{"compound": "Ti2IrSi3", "space_group": "P4/mmm", "system": "fixed Ru2IrSi3 cell", "method": "rev-vdW-DF2", "DOS within ~0.2 eV of EF [states/eV per atom]": 0.883}
{"compound": "L21 NbCo2Al", "system": "shear strain of +4.5% between the [001] and [110] directions", "method": "PBEsol+SOC", "computed bandgap [eV]": 0.00}
{"compound": "SnBi2Se2Te2", "space_group": "R3m", "system": "biaxially strained by +1.6% in the (0001) plane", "method": "rVV10", "strain perpendicular to the (0001) plane [%]": -1.833}
{"compound": "In3Ga3P4Sb2", "space_group": "P3m1", "method": "r2SCAN+rVV10", "volume [A^3/atom]": 25.5}
{"compound": "Zr3RhGa5", "space_group": "P-62m", "method": "r²SCAN", "DOS within ~0.2 eV of EF [states/eV per atom]": 0.354}
{"compound": "Ni5Al3", "space_group": "Cmmm", "system": "biaxially strained by +3% in the (010) plane", "method": "HSE12s", "DOS within ~0.2 eV of EF [states/eV per atom]": 0.297, "E(ε) − E(0) [meV/atom]": 13.39, "half-trace of the in-plane stress tensor (compression negative) [GPa]": 5.525}
{"compound": "PtGaSi", "space_group": "P4/nmm", "method": "GGA-PBEsol", "E_f [eV per atom]": -0.58}
{"compound": "Al5P3NSb", "space_group": "R3m", "method": "SevenNet-0 (machine-learned potential)", "B0 [GPa]": 83}
{"compound": "Ti2P", "space_group": "P-62m", "method": "WC", "DOS within ~0.2 eV of EF [states/eV per atom]": 1.062}
{"compound": "HfTiTe4", "space_group": "P2/m", "system": "under 6 GPa", "method": "rVV10", "volume [A^3/atom]": 26.1}
{"compound": "Mo2Ru4AgAl", "space_group": "R-3m", "system": "uniaxial strain ∥ [0001]: -3.6%", "method": "HSE", "computed bandgap [eV]": 0.00}
{"compound": "YGaAl2N4", "space_group": "Cm", "method": "DFT-LDA", "hole effective mass (harmonic mean over directions) [m_0]": 1.724}
{"compound": "Sc5Co4Pt", "space_group": "P4/mmm", "method": "r²SCAN", "E_f [eV per atom]": -0.54}
{"compound": "BaSrOsH6", "space_group": "F-43m", "method": "PET-OMat-S+D3(BJ) (machine-learned potential)", "E_f [eV per atom]": -0.59}
{"compound": "Y2Fe4Si3Ge", "space_group": "Amm2", "system": "biaxially strained by +1.2% in the (001) plane", "method": "HSE", "computed bandgap [eV]": 0.00}
{"compound": "AlZrCN", "space_group": "R3m", "method": "MACE-MPA-0 (machine-learned potential)", "second-order elastic constant C11 [GPa]": 379.3, "second-order elastic constant C12 [GPa]": 193.1, "second-order elastic constant C13 [GPa]": 85.07, "second-order elastic constant C33 [GPa]": 421.3, "second-order elastic constant C44 [GPa]": 8.37}
{"compound": "Ba2InSi3", "space_group": "Cm", "system": "fixed Ba2InGa3 cell", "method": "HSEsol", "computed bandgap [eV]": 0.00}
{"compound": "Ni3InSn2", "space_group": "P6/mmm", "system": "+3% (0001) biaxial strain, out-of-plane dimension fixed", "method": "r²SCAN", "lowest Γ-point phonon frequency excluding acoustic modes (imaginary reported as negative) [1/cm]": 87.45}
{"compound": "NaZnP", "space_group": "P63/mmc", "method": "TASK", "hole effective mass (harmonic mean over directions) [m_0]": 0.268}
{"compound": "PtPdNi2Si2", "space_group": "P4mm", "system": "-0.8% uniaxial strain along [001]", "method": "DFT-LDA", "DOS within ~0.2 eV of EF [states/eV per atom]": 0.142, "E(ε) − E(0) [meV/atom]": 0.644, "axial stress under uniaxial loading (tensile positive) [GPa]": -2.223}
{"compound": "HfGaAl2", "space_group": "P4/mmm", "method": "revTPSS", "remark": "doubtful", "mean carrier speed at the Fermi energy [10⁵ m/s]": 7.436}
{"compound": "AuCuS", "space_group": "Cmcm", "method": "GGA-PBEsol", "remark": "without LO-TO splitting", "highest-frequency Γ mode without LO–TO splitting [1/cm]": 350}
{"compound": "KBaSeCl", "space_group": "P4/mmm", "method": "r²SCAN", "average electron effective mass [m_0]": 0.47}
{"compound": "Nb2WMo", "space_group": "F-43m", "method": "PET-OMAD-S (machine-learned potential)", "E_f [eV per atom]": -0.06}
{"compound": "Cd2ZnSeTeS", "space_group": "Cc", "method": "r2SCAN+D4", "remark": "doubtful: it includes the strain energy of another functional's geometry", "mixing enthalpy with respect to Cmc21 Cd2ZnSeTe2 and Cmc21 Cd2ZnSeS2 [meV/atom]": 7.825}
{"compound": "Ba2ZrPbO6", "space_group": "Fm-3m", "method": "GGA-PBEsol", "E_f [eV per atom]": -2.58}
{"compound": "InAl2SeS2", "space_group": "C2/m", "method": "DFT-LDA", "remark": "doubtful: it includes the strain energy of another functional's geometry", "mixing enthalpy with respect to C2/m InAl2S3 and C2/m InAl2Se3 [meV/atom]": -4.415}
{"compound": "Cd7S2Se2Te3", "space_group": "R3m", "system": "fixed Hg7S2Se2Te3 cell", "method": "HISS+SOC", "computed minimum direct energy gap [eV]": 0.813}
{"compound": "gamma-SrRh2As2", "method": "CHGNet 0.3.0 (machine-learned potential)", "volume [A^3/atom]": 20.2}
{"compound": "HfAuLi2", "space_group": "F-43m", "system": "fixed HfAuZn2 cell", "method": "r²SCAN", "remark": "without LO-TO splitting", "highest-frequency Γ mode without LO–TO splitting [1/cm]": 397}
{"compound": "AgCu3Pt2", "space_group": "P3m1", "method": "PET-OMat-S (machine-learned potential)", "arithmetic mean of the Voigt and Reuss shear moduli [GPa]": 60.17, "Young's modulus E in the Hill approximation [GPa]": 160.8, "second-order elastic constant C11 [GPa]": 278.4, "second-order elastic constant C12 [GPa]": 121.1, "second-order elastic constant C13 [GPa]": 104.1, "second-order elastic constant C33 [GPa]": 255.6}
{"compound": "B2 NiMn", "method": "AM05", "DOS within ~0.2 eV of EF [states/eV per atom]": 0.765, "mean carrier speed at the Fermi energy [10⁵ m/s]": 3.577, "DOS spin polarization near EF [%]": -64.08, "largest local spin magnetic moment μ_spin [μB]": 3.406}